Simulation summary

Crystal & Case & Functional & Net spin population on the first reactant's atoms \\
\hline
pre-reaction complex of the gas-phase ligand exchange CoCl$_2$ + Si$_2$H$_6$ → CoHCl + SiH$_3$SiH$_2$Cl & multiplicity = 4 & ωB97X-D3(BJ) & 2.88 \\